Simulation summary

amorphous oxide of In and Ga in the atomic ratio 1:2, O atom (bonded to 1 In and 3 Ga; to 1 In and 2 Ga without the defect; 2.74 Å from the defect) at an O vacancy (charge +2; the missing O was bonded to 3 Ga; nearest metals Ga at 1.9 Å, Ga at 2.2 Å, Ga at 2.6 Å, In at 2.8 Å and Ga at 3.1 Å) by r2SCAN (remark: not checked against measurements; a learned potential made the glass; includes a lasting rearrangement of the glass; without the cell's charged background, about 0.2 eV higher per unit of positive charge; with the core hole its sign may differ) -> initial-state O 1s binding-energy shift (relative to its element's mean in the defect-free film) 0.17 eV, initial-state O 1s binding-energy shift (relative to the same atom without the defect) 0.22 eV
amorphous In-Ga-Zn oxide (In:Ga:Zn = 1:4:1), O atom (bonded to 3 Ga; to 1 In and 2 Ga without the defect; 2.43 Å from the defect) at interstitial H (charge -1; as a hydroxyl; nearest metals Ga at 2.4 Å, Ga at 2.7 Å, In at 2.8 Å, In at 3.0 Å and Ga at 3.1 Å) by r2SCAN (remark: not checked against measurements; a learned potential made the glass; metals trap two of the electrons, and in HSE06 such forms are almost never as stable as charge +1; without the cell's charged background, about 0.2 eV higher per unit of positive charge; with the core hole its sign may differ) -> initial-state O 1s binding-energy shift (relative to its element's mean in the defect-free film) -0.02 eV, initial-state O 1s binding-energy shift (relative to the same atom without the defect) -0.56 eV
amorphous oxide of In and Ga in the atomic ratio 2:1, O atom (bonded to 3 In and 1 Ga; 3.71 Å from the defect) at an O vacancy holding one H (charge -1; as H on metal; the missing O was bonded to 2 In and 1 Ga; nearest metals In at 1.6 Å, Ga at 1.8 Å, In at 2.2 Å, In at 3.5 Å and In at 3.5 Å) by r2SCAN (remark: not checked against measurements; a learned potential made the glass; it may ionize in a larger cell; metals trap two of the electrons, and in HSE06 such forms are almost never as stable as charge +1; without the cell's charged background, about 0.2 eV higher per unit of positive charge; with the core hole its sign may differ) -> initial-state O 1s binding-energy shift (relative to its element's mean in the defect-free film) 0.30 eV, initial-state O 1s binding-energy shift (relative to the same atom without the defect) 0.13 eV
amorphous In-Ga-Zn oxide (In:Ga:Zn = 2:1:1), O atom (bonded to 3 In and 1 Ga; 3.41 Å from the defect) at interstitial H (charge -1; as H on metal; nearest metals In at 1.8 Å, In at 1.9 Å, Zn at 2.7 Å, Zn at 3.0 Å and In at 3.2 Å) by r2SCAN (remark: not checked against measurements; a learned potential made the glass; usually not the lowest form at this charge; without the cell's charged background, about 0.2 eV higher per unit of positive charge; with the core hole its sign may differ) -> initial-state O 1s binding-energy shift (relative to its element's mean in the defect-free film) 0.36 eV, initial-state O 1s binding-energy shift (relative to the same atom without the defect) 0.16 eV